DFT results

Compound; Symmetry; System; Functional; Average nearest-neighbor distance [Å]; Film thickness t from the outermost nuclear positions [Å]; Minimum interatomic distance [Å]
tetragonal Bi1 Nb1 Zr2 (110) surface; P4/mmm, No. 123; film 12.9 angstroms in thickness; r2SCAN meta-GGA; 2.958; 11.36; 2.848
orthorhombic In5 Ta1 Ti6 (010) surface; Cmmm, No. 65; film 6.6 angstroms in thickness; r2SCAN meta-GGA; 2.848; 4.693; 2.746
rhombohedral Ir1 Ru4 (10-11) surface; R-3m, No. 166; film 6.9 angstroms in thickness; r2SCAN meta-GGA; 2.573; 6.105; 2.540
UGeTe; I4/mmm; (100) surface, 8.1 Å film; DFT (PBEsol); 2.885; 6.795; 2.681